Simulation summary

brannerite-type magnesium metavanadate by r2SCAN+D3 → calculated smallest valence-to-conduction band separation at the same k-point 2.95 eV